Calculated properties

[HISS] O interstitial in amorphous InGaZnO4, site with a peroxide configuration at q = 0, O–Ga = 1.88 Å and O–Zn = 2.07 Å on one O, O–Zn = 2.00 and 2.22 Å on the other, EF at the CBM, referenced to ½O2 (remark: a learned potential made the glass; not checked against measurements, and a related check on crystals missed; one site in one model): defect formation energy E^f[X^q] for q = 0 = 1.17 eV
[r²SCAN+rVV10//rev-vdW-DF2] SiHOC(CH3)(CHC(CH3)(O)) on Ru(10-15) (remark: the same calculation in rev-vdW-DF2 missed its lab check; a bond is so stretched that an adsorbate may be little more than its pieces; some starts fell apart, so it may be short-lived): ΔEf [CH4(g)/H2O(g)/SiH4(g)/H2(g) reference] = 1.03 eV
[HSE06 (relaxed in HSE06)] nitrogen-on-oxygen substitutional defect in amorphous indium-gallium-zinc oxide (In:Ga:Zn molar ratio of 1:2:1), n-type limit (EF at the CBM), ½N2 and ½O2 reservoirs, O site with pre-defect bonds Ga–O 1.84 and 1.93 Å, In–O 2.10 Å, Zn–O 2.30 Å (remark: a learned potential made the glass; not checked against measurements, and a related check on crystals missed; one site in one model): defect formation energy E^f[X^q] for q = +1 = 5.18 eV, defect formation energy E^f[X^q] for q = 0 = 4.67 eV, defect formation energy E^f[X^q] for q = -1 = 3.00 eV
[HSE06] interstitial fluorine in amorphous indium gallium zinc oxide (In:Ga:Zn = 2:1:2), averaged across sites, EF at the CBM, relative to half the F2 energy (remark: a learned potential made the glass; not checked against measurements): defect formation energy E^f[X^q] for q = -1 = -2.87 eV